DFT results

| formula | symmetry | case | functional | result | experiment |
|---|---|---|---|---|---|
| NbTiHfCo<sub>6</sub>Si<sub>6</sub> | Fmm2, No. 42 | - | hybrid DFT (HSE06) | average volume per atom 12.6 Å³/atom | - |
| Zr<sub>2</sub>TiSn<sub>2</sub>Se<sub>10</sub> (zirconium titanium tin selenide) | P3m1, No. 156 | - | r2SCAN+D3(BJ) | m<sub>e</sub>* 0.84 mₑ | - |
| alpha-cristobalite GeO2 | P41212 | +2% uniaxial strain along [100], other dimensions held | DD-RSH-CAM | theoretical electronic band gap 8.29 eV | unstrained GeO2 (rutile, P42/mnm): band gap 4.6 eV |
| PdCaPO<sub>6</sub> | P312, No. 149 | biaxially strained by -3.6% in the (0001) plane, cell otherwise fixed | r2SCAN+rVV10 | ΔE vs. the undeformed cell 45.54 meV atom⁻¹; ⟨σ<sub>∥</sub>⟩ (tension positive) -18.69 GPa | - |